First-principles data

Compound & Symmetry & Case & Method & Remark & Result \\
\hline
hexagonal La2O3 & P-3m1 & point defect Mn_La, spin state with total moment 3 μB for defect charge +1 and 4 μB for defect charge 0, metastable form of the defect at charge 0 & HISS & one charge is never the lowest (negative U); such values missed their lab check & lattice relaxation energy in charge state +1, starting from the relaxed structure of charge state 0 1.56 eV; Huang–Rhys factor in charge state +1, starting from the geometry of charge state 0 37; effective phonon energy ħΩ in charge state +1, along the +1/0 configuration coordinate 39 meV; lattice relaxation energy in charge state 0, starting from the relaxed structure of charge state +1 1.77 eV; Huang–Rhys factor in charge state 0, starting from the geometry of charge state +1 46; effective phonon energy ħΩ in charge state 0, along the +1/0 configuration coordinate 36 meV \\
hexagonal GaN & - & V_Ga-Sc_Ga complex, spin-polarized, total moment 1 μB at charge state -2 and 0 μB at charge state -3 & HSE06 + one-dimensional multiphonon theory & the carrier changes its orbital on the way; such values missed their lab check badly, and real capture can be far faster & σ_n(T = 300 K) for direct multiphonon capture of an electron at a defect of charge -2 1.7e-20 cm²; σ_n(T = 150 K) for direct multiphonon capture of an electron at a defect of charge -2 1.5e-21 cm²; σ_n(T = 450 K) for direct multiphonon capture of an electron at a defect of charge -2 5.8e-20 cm²; electron capture coefficient C_n at room temperature by direct multiphonon capture, initial charge state -2 4.4e-13 cm³/s; apparent activation energy for thermally activated electron capture, from σ_n(T) near 300 K, capture at charge -2 0.08 eV \\
amorphous multicomponent oxide with In, Ga and Zn cations in a mole ratio of 2:1:2 & - & In atom (bonded to 6 O; 2.66 Å from the defect) at interstitial H (charge +1; as a hydroxyl; nearest metals Ga at 2.4 Å, In at 2.4 Å, In at 2.7 Å, Zn at 2.8 Å and Zn at 3.0 Å) & r2SCAN & not checked against measurements; a learned potential made the glass; without the cell's charged background, about 0.2 eV higher per unit of positive charge; with the core hole its sign may differ & initial-state In 1s core-level shift (CLS) from the mean In binding energy in the defect-free film -0.02 eV; In 1s binding energy shift in the initial-state approximation, relative to the same atom without the defect 0.26 eV \\
otherwise H-covered Si(001)-2×1 with rebonded SB steps & - & reaction SiHCl3(g) → SiHCl2* + Cl* (dissociative adsorption) at two neighbouring rebonded atoms at a step's foot (bare Si and bare Si), 4.73 nm² cell & rev-vdW-DF2//r2SCAN+rVV10 & r2SCAN+rVV10 missed its lab check on barriers; a barrierless path may exist; a lower path may exist & activation energy from the adsorbed state 0.15 eV; transition-state energy relative to the separated reactants -0.26 eV; activation energy of the reverse reaction 2.27 eV; overall activation energy, largest rise from any state to a later one 0.15 eV \\
interstitial O in amorphous In-Ga-Zn oxide (In:Ga:Zn = 3:1:1) & - & mean over sites, Fermi level at the conduction band minimum, against ½O2 & DD-PBE0 & a learned potential made the glass; not checked against measurements, and a related check on crystals missed & energy required to form the defect in charge state 0 0.81 eV; energy required to form the defect in charge state -2 -1.09 eV \\
reaction Ni(CO)4* → Ni(CO)3* + CO* on Al/Ni-terminated NiAl(110) precovered with 4.3 CO per nm² & - & supercell area of 0.94 nm² & rev-vdW-DF2 & this method missed its lab check on clean surfaces' barriers; any barrier to entering the layer is left out & E_TS − E(gas-phase reactant) -0.31 eV \\
amorphous In-Zn oxide (In:Zn = 1:3) & - & O atom (bonded to 4 Zn; 3.74 Å from the defect) at interstitial H (charge +1; as a hydroxyl; nearest metals Zn at 2.3 Å, Zn at 2.3 Å, Zn at 2.5 Å, Zn at 2.5 Å and In at 2.6 Å) & r2SCAN & not checked against measurements; a learned potential made the glass; without the cell's charged background, about 0.2 eV higher per unit of positive charge; with the core hole its sign may differ & initial-state O 1s core-level shift (CLS) from the mean O binding energy in the defect-free film 0.51 eV; O 1s binding energy shift in the initial-state approximation, relative to the same atom without the defect 0.41 eV \\
amorphous Si3N4 with 4.3 NH2 and 4.3 NH per 100 Å² of surface & - & bis(ethylbenzene)molybdenum adsorbed on a full inhibitor layer of acetic acid (bound by AcOH + NH2* → C2H3O2* + NH3; 4.3 per nm²), surface cell area 1.16 nm² & HSE06-D3(BJ)//r2SCAN+rVV10 & not checked against measurements; crowded by its periodic images; one patch of a glass that a learned potential made; the slab has a lower form & molecular adsorption energy (negative if bound) -1.00 eV \\